At the r2SCAN ΔSCF on r2SCAN+rVV10 geometries level, a surface Al atom (bonded to 3 O, and to Cl of the adsorbate; 1.7 Å below the adsorbate-free surface's top heavy atom) beside reacted BCl3 (split into BCl2 (on O) and Cl (on Al)) on α-Al<sub>2</sub>O<sub>3</sub>(0001) after hydroxylation, with 5.1 OH/nm² in terminal and 5.1 OH/nm² in bridging positions (coverage 0.73 × 10¹⁴ cm⁻²) (remark: its lab check passed, but had no case like this; its calibration, in a metal, may not carry over; other products may be lower) shows a core-level Al 2p3/2 binding energy (from the vacuum level of the adsorbate-free surface, calibrated to one measured line) of 79.80 eV.

According to r2SCAN ΔSCF on r2SCAN+rVV10 geometries, a surface Al atom (bonded to 6 Al, and to F of the adsorbate; 0.3 Å above the adsorbate-free surface's top heavy atom) beside reacted MoF6 (split into F4Mo (on Al) and 2 × F (on Al)) on clean Al(111) (coverage 0.91 × 10¹⁴ cm⁻²) (remark: its lab check passed, but had no case like this; other products may be lower) has a core-level Al 2p3/2 binding energy (from the Fermi level, calibrated to one measured line) of 72.87 eV, a core-level Al 2p3/2 binding-energy shift (relative to the substrate's own line) of 0.22 eV, an initial-state part of the Al 2p3/2 shift (relative to the substrate's own line) of -0.07 eV and a final-state (screening) part of the Al 2p3/2 shift (relative to the substrate's own line) of 0.29 eV.

At the r2SCAN ΔSCF on r2SCAN+rVV10 geometries level, an Al atom (bonded to 2 C and Cl, and to N of the surface) of intact adsorbed AlMe2Cl on AlN(10-10) slab with each top Al terminated by a single NH<sub>2</sub> and each top N by a single H (coverage 1.08 × 10¹⁴ cm⁻²) (remark: its lab check passed, but had no case like this; its calibration, in a metal, may not carry over) shows a core-level Al 2p3/2 binding energy (from the vacuum level of the adsorbate-free surface, calibrated to one measured line) of 77.35 eV.

According to PBEsol ΔSCF on r2SCAN+rVV10 geometries, an Al atom (bonded to 3 Cl, and to 2 N of the surface) of intact adsorbed AlCl3 on NH<sub>2</sub>- and NH-covered beta-phase Si<sub>3</sub>N<sub>4</sub>(10-10) (4.5 and 4.5 per nm², respectively) (coverage 0.76 × 10¹⁴ cm⁻²) (remark: its lab check passed, but had no case like this; its calibration, in a metal, may not carry over) has a core-level Al 2p3/2 binding energy (from the vacuum level of the adsorbate-free surface, calibrated to one measured line) of 78.54 eV.

According to RPBE ΔSCF on r2SCAN+rVV10 geometries, a surface Al atom (bonded to 6 Ru and 3 Al, and to C of the adsorbate; 0.1 Å below the adsorbate-free surface's top heavy atom) beside intact adsorbed phenol on bare RuAl(110) surface (coverage 1.00 × 10¹⁴ cm⁻²) (remark: its lab check passed, but had no case like this; its calibration, in a metal, may not carry over) has a core-level Al 2p3/2 binding energy (from the Fermi level, calibrated to one measured line) of 72.17 eV.

At the r2SCAN ΔSCF on r2SCAN+rVV10 geometries level, an Al atom (in C2H6Al; bonded to 2 C, and to 2 O of the surface) of reacted AlMe3 (split into C2H6Al (on Ga and O) and CH3 (on Ga)) on bare (010)-oriented β-Ga<sub>2</sub>O<sub>3</sub> surface (coverage 0.73 × 10¹⁴ cm⁻²) (remark: its lab check passed, but had no case like this; the surface is metastable, as it has a lower form; its calibration, in a metal, may not carry over; other products may be lower) shows a core-level Al 2p3/2 binding energy (from the vacuum level of the adsorbate-free surface, calibrated to one measured line) of 80.11 eV.

At the r2SCAN ΔSCF on r2SCAN+rVV10 geometries level, an Al atom (in C4H10Al; bonded to 2 C, and to 2 O of the surface) of reacted AlEt3 (split into C4H10Al (on Cu and O) and C2H5O (with O from the slab, with no bond to the surface)) on bare Cu<sub>2</sub>O(111) surface (coverage 0.81 × 10¹⁴ cm⁻²) (remark: its lab check passed, but had no case like this; another termination may be more stable; the surface is metastable, as it has a lower form; its calibration, in a metal, may not carry over; other products may be lower) shows a core-level Al 2p3/2 binding energy (from the vacuum level of the adsorbate-free surface, calibrated to one measured line) of 78.37 eV.

At the HSE06 ΔSCF on r2SCAN+rVV10 geometries level, an Al atom (bonded to 2 C, and to F of the surface) of intact adsorbed AlEt3 on fluorinated monoclinic HfO2(-111), with 18.3 F per nm² (coverage 0.76 per nm²) (remark: its lab check passed, but had no case like this; the surface is metastable, as it has a lower form; partly dissociated, with a bond stretched by over 18%; its calibration, in a metal, may not carry over; a bond of the surface opens) shows a core-level Al 2p3/2 binding energy (from the vacuum level of the adsorbate-free surface, calibrated to one measured line) of 80.20 eV.

At the RPBE ΔSCF on r2SCAN+rVV10 geometries level, an Al atom (bonded to H and 2 C) of intact adsorbed AlHMe2 on clean Ir(111) (coverage 0.98 × 10¹⁴ cm⁻²) (remark: its lab check passed, but had no case like this; its calibration, in a metal, may not carry over; at best metastable, as a reacted form is lower; a charge-transfer final state, so the main line may lie higher) shows a core-level Al 2p3/2 binding energy (from the Fermi level, calibrated to one measured line) of 73.24 eV.

At the RPBE ΔSCF on r2SCAN+rVV10 geometries level, an Al atom (in C2H5Al; bonded to C, and to 3 Pt of the surface) of reacted AlEt3 (split into C2H5Al (on Pt) and 2 × C2H5 (on Pt)) on bare Pt(111) (coverage 0.94 per nm²) (remark: its lab check passed, but had no case like this; its calibration, in a metal, may not carry over; other products may be lower) shows a core-level Al 2p3/2 binding energy (from the Fermi level, calibrated to one measured line) of 72.36 eV.

At the HSE06 ΔSCF on r2SCAN+rVV10 geometries level, an Al atom (bonded to 3 C, and to O of the surface) of intact adsorbed AlMe3 on 4H-SiC(0001), with one OH on each top Si atom (coverage 1.02 per nm²) (remark: its lab check passed, but had no case like this; an idealized termination; its calibration, in a metal, may not carry over) shows a core-level Al 2p3/2 binding energy (from the vacuum level of the adsorbate-free surface, calibrated to one measured line) of 77.14 eV.